Compound, Case, Functional, Remark, Result
bare ruthenium(0001), "reaction Ru(EtCp)2 → C14H17Ru* + H* (by C-H scission; Ru(EtCp)2 = bis(ethylcyclopentadienyl)ruthenium) at a full inhibitor layer of trimethylamine (bound by NMe3 → C3H8N* + ½ H2; 3.2 per nm²), less one molecule per cell,, 1.57 nm² surface unit cell, gas-phase pressure of 10 Pa", transition-state theory on optB88-vdW//r2SCAN+rVV10, not checked against measurements; with estimated vibrations, "activation energy of the reaction from the adsorbed state, from the local Arrhenius slope at 250 °C 0.28 eV; log10 of the surface reaction rate constant relative to the adsorbed state, k in s⁻¹, T = 250 °C 10.1; log10 of the backward rate constant (s⁻¹) at 250 °C 8.0; log10 of the reactive sticking probability at 250 °C 0.0"
bare copper(111), "reaction Zr(NMe2)4 → C8H23N4Zr* + H* (by C-H scission; Zr(NMe2)4 = tetrakis(dimethylamido)zirconium) at a full inhibitor layer of butanethiol (bound by BuSH → C4H9S* + ½ H2; 6.1 per nm²), 1.48 nm² surface unit cell, gas-phase pressure of 10 Pa", transition-state theory on r2SCAN+rVV10, "not checked against measurements; a surface atom is drawn up, over an unknown barrier; from a constrained structure, not a true saddle; with estimated vibrations", "activation energy of the reaction from the adsorbed state, from the local Arrhenius slope at 250 °C 3.17 eV; log10 of the forward prefactor in s⁻¹ at 250 °C, with the adsorbed state as the initial state 10.7; log10 of the surface reaction rate constant relative to the adsorbed state, k in s⁻¹, T = 250 °C -19.8; log10 of the reactive sticking probability at 250 °C -35.4"
amorphous SiO2 with 4.1×10¹⁴ OH/cm², "reaction O-H* + AlMe2(OiPr) → O-AlMe2* + iPrOH (AlMe2(OiPr) = isopropoxodimethylaluminium) at a full inhibitor layer of acetic acid (bound by AcOH + OH* → C2H3O2* + H2O; 3.4 per nm²), less one molecule per cell,, 1.45 nm² surface unit cell, gas-phase pressure of 10 Pa", transition-state theory on optB88-vdW//r2SCAN+rVV10, not checked against measurements; one patch of a glass that a learned potential made; the slab has a lower form; with estimated vibrations, "activation energy of the reaction from the adsorbed state, from the local Arrhenius slope at 250 °C 0.29 eV; log10 of the surface reaction rate constant relative to the adsorbed state, k in s⁻¹, T = 250 °C 10.3; log10 of the backward rate constant (s⁻¹) at 250 °C 4.6; Arrhenius activation energy for desorption of the gaseous product at 250 °C 1.12 eV; decadic logarithm of the rate constant for release of the gaseous product from the surface in s⁻¹ at 250 °C 6.2; log10 of the reactive sticking probability at 250 °C 0.0"
a-Si3N4 with an areal density of 4.3 per nm² for NH2 and 4.3 per nm² for NH, "reaction [C5H9O2]* + Mo(CO)6 → [C5H9O2]Mo(CO)5* + CO at a full inhibitor layer of pivalic acid (bound by tBuCOOH + NH2* → C5H9O2* + NH3; 3.4 per nm²), 1.16 nm² surface unit cell, gas-phase pressure of 10 Pa", transition-state theory on rev-vdW-DF2//r2SCAN+rVV10, "not checked against measurements; from a constrained structure, not a true saddle; its edge-sharing tetrahedra may be unusually reactive; one patch of a glass that a learned potential made; the slab has a lower form; with estimated vibrations", "activation energy of the reaction from the adsorbed state, from the local Arrhenius slope at 250 °C 1.88 eV; log10 of the surface reaction rate constant relative to the adsorbed state, k in s⁻¹, T = 250 °C -5.9; log10 of the backward rate constant (s⁻¹) at 250 °C 12.5; log10 of the reactive sticking probability at 250 °C -20.4"
bare tungsten(110), "reaction [C6H5N]H* + HfCp2Me2 → [C6H5N]Hf(C5H5)2Me* + CH4 (HfCp2Me2 = bis(cyclopentadienyl)dimethylhafnium) at a full inhibitor layer of aniline (bound by aniline → C6H6N* + ½ H2; 2.0 per nm²), 1.48 nm² surface unit cell, gas-phase pressure of 10 Pa", transition-state theory on rev-vdW-DF2//r2SCAN+rVV10, not checked against measurements; with estimated vibrations, "activation energy of the reaction from the adsorbed state, from the local Arrhenius slope at 250 °C 0.65 eV; log10 of the surface reaction rate constant relative to the adsorbed state, k in s⁻¹, T = 250 °C 3.8; log10 of the backward rate constant (s⁻¹) at 250 °C -5.9; decadic logarithm of the rate constant for release of the gaseous product from the surface in s⁻¹ at 250 °C 12.7; log10 of the reactive sticking probability at 250 °C -7.1"
bare TiN(100), "reaction C6H9* + H2O → hexyne + OH* at a full inhibitor layer of 3-hexyne (bound by hexyne → C6H9* + ½ H2; 2.8 per nm²), 1.78 nm² cell, gas at 10 Pa", transition-state theory on optB88-vdW//r2SCAN+rVV10, r2SCAN+rVV10 missed its lab check on layers' densities and losses, "activation energy of the reaction from the adsorbed state, from the local Arrhenius slope at 250 °C 0.45 eV; log10 of the surface reaction rate constant relative to the adsorbed state, k in s⁻¹, T = 250 °C 8.6; log10 of the backward rate constant (s⁻¹) at 250 °C 4.7; Arrhenius activation energy for desorption of the gaseous product at 250 °C 1.21 eV; decadic logarithm of the rate constant for release of the gaseous product from the surface in s⁻¹ at 250 °C 6.4; log10 of the reactive sticking probability at 250 °C 0.0"
amorphous Al2O3 with 7.2 OH per nm², "reaction O-[C3H9Si]* + Mo(NMe2)4 → O-Mo(NMe2)3* + [C3H9Si]NMe2 (Mo(NMe2)4 = tetrakis(dimethylamido)molybdenum) at a full inhibitor layer of (dimethylamino)trimethylsilane (bound by SiMe3(NMe2) + H* → SiC3H9* + C2H7N; 2.7 per nm²), 1.11 nm² cell, gas at 10 Pa", transition-state theory on r2SCAN+rVV10, not checked against measurements; one patch of a glass that a learned potential made; the slab has a lower form; with estimated vibrations, "activation energy of the reaction from the adsorbed state, from the local Arrhenius slope at 250 °C 2.18 eV; log10 of the forward prefactor in s⁻¹ at 250 °C, with the adsorbed state as the initial state 9.4; log10 of the surface reaction rate constant relative to the adsorbed state, k in s⁻¹, T = 250 °C -11.5; log10 of the backward rate constant (s⁻¹) at 250 °C 10.5; log10 of the reactive sticking probability at 250 °C -25.0"
bare platinum(111), "reaction MoO2Cl2 → MoO2Cl* + Cl* at a full inhibitor layer of acetylacetone (enol) (bound by Hacac → C5H7O2* + ½ H2; 2.4 per nm²), less one molecule per cell,, 1.67 nm² surface unit cell, gas-phase pressure of 10 Pa", transition-state theory on optB88-vdW//r2SCAN+rVV10, not checked against measurements; with estimated vibrations, "activation energy of the reaction from the adsorbed state, from the local Arrhenius slope at 400 °C 0.15 eV; log10 of the surface reaction rate constant relative to the adsorbed state, k in s⁻¹, T = 400 °C 12.1; log10 of the backward rate constant (s⁻¹) at 400 °C 12.0; log₁₀ of the forward reaction rate per surface site (s⁻¹) at 400 °C, back reaction ignored 4.2"